Simulation summary

HISS run on low quartz (SiO₂), substitutional P impurity at the Si site neighboring an O vacancy defect, M_tot = 1 μ_B at q = +2, M_tot = 0 μ_B at q = +1, metastable state at q = +1 (remark: such values missed their lab check) finished: relaxation energy (charge +2, from the geometry of charge +1) = 1.86 eV, Huang Rhys factor (charge +2, from the geometry of charge +1) = 35, effective phonon energy (charge +2, along the +2/+1 configuration coordinate) = 47 meV, relaxation energy (charge +1, from the geometry of charge +2) = 2.09 eV, Huang Rhys factor (charge +1, from the geometry of charge +2) = 36, effective phonon energy (charge +1, along the +2/+1 configuration coordinate) = 52 meV
DD-r2SCAN run on m-HfO₂, substitutional Ir impurity at the Hf site, μ_tot(q = +1) = 0 μB, μ_tot(q = 0) = 1 μB (remark: the spin is unsure; a lower electronic state was found; such values missed their lab check) finished: relaxation energy (charge +1, from the geometry of charge 0) = 1.46 eV, Huang Rhys factor (charge +1, from the geometry of charge 0) = 35, effective phonon energy (charge +1, along the +1/0 configuration coordinate) = 37 meV, relaxation energy (charge 0, from the geometry of charge +1) = 1.51 eV, Huang Rhys factor (charge 0, from the geometry of charge +1) = 58, effective phonon energy (charge 0, along the +1/0 configuration coordinate) = 23 meV
DD-r2SCAN run on wurtzite GaN, W interstitial, M_tot = 1 μ_B at q = +3, M_tot = 2 μ_B at q = +2, metastable state at q = +3 (remark: such values missed their lab check) finished: relaxation energy (charge +3, from the geometry of charge +2) = 0.62 eV, Huang Rhys factor (charge +3, from the geometry of charge +2) = 16, effective phonon energy (charge +3, along the +3/+2 configuration coordinate) = 34 meV, relaxation energy (charge +2, from the geometry of charge +3) = 0.70 eV, Huang Rhys factor (charge +2, from the geometry of charge +3) = 18, effective phonon energy (charge +2, along the +3/+2 configuration coordinate) = 34 meV
r2SCAN meta-GGA run on diamond cubic Si (Fd-3m), Sn on Si's site next to interstitial H, net spin 0 μB at charge +1 and 1 μB at charge 0, in a metastable form at charge +1 (remark: one charge is never the lowest (negative U); one charge would lose its carrier to a band; such values missed their lab check) finished: relaxation energy (charge +1, from the geometry of charge 0) = 0.05 eV, Huang Rhys factor (charge +1, from the geometry of charge 0) = 3.1, effective phonon energy (charge +1, along the +1/0 configuration coordinate) = 16 meV, relaxation energy (charge 0, from the geometry of charge +1) = 0.06 eV, Huang Rhys factor (charge 0, from the geometry of charge +1) = 3.5, effective phonon energy (charge 0, along the +1/0 configuration coordinate) = 19 meV
DD-r2SCAN run on ZnGaInO₄ (P2/m), substitutional P impurity at the O site, with an ordered cation distribution, O site with local environment 2 Ga + 2 Zn, mean neighbour distance 2.03 Å, net spin moment 0 μB when the charge is +1 and 1 μB when it is 0, in a metastable geometry when it is +1 (remark: one charge is never the lowest (negative U); from an extrapolated curve; such values missed their lab check) finished: relaxation energy (charge 0, from the geometry of charge +1) = 2.80 eV
HSE06 hybrid DFT run on β-Si₃N₄, substitutional As impurity at the Si site, M_tot = 1 μ_B at q = 0, M_tot = 0 μ_B at q = -1, metastable state at q = -1 (remark: one charge is never the lowest (negative U); such values missed their lab check) finished: relaxation energy (charge 0, from the geometry of charge -1) = 1.45 eV, relaxation energy (charge -1, from the geometry of charge 0) = 1.27 eV
HISS run on 4H-SiC, substitutional Nb impurity at the Si site, at the k site of Si, total magnetic moment 1 μ_B for q = 0 and 2 μ_B for q = -1 (remark: such values missed their lab check) finished: relaxation energy (charge 0, from the geometry of charge -1) = 0.40 eV, Huang Rhys factor (charge 0, from the geometry of charge -1) = 8.5, effective phonon energy (charge 0, along the 0/-1 configuration coordinate) = 40 meV, relaxation energy (charge -1, from the geometry of charge 0) = 0.37 eV, Huang Rhys factor (charge -1, from the geometry of charge 0) = 8.2, effective phonon energy (charge -1, along the 0/-1 configuration coordinate) = 38 meV
HISS run on diamond-cubic Ge (Fd-3m), vacancy of Ge next to interstitial H, net spin 1 μB at charge 0 and 0 μB at charge -1 (remark: the spin is unsure; a lower electronic state was found; such values missed their lab check) finished: relaxation energy (charge 0, from the geometry of charge -1) = 0.20 eV, Huang Rhys factor (charge 0, from the geometry of charge -1) = 16, effective phonon energy (charge 0, along the 0/-1 configuration coordinate) = 12 meV, relaxation energy (charge -1, from the geometry of charge 0) = 0.23 eV, Huang Rhys factor (charge -1, from the geometry of charge 0) = 16, effective phonon energy (charge -1, along the 0/-1 configuration coordinate) = 14 meV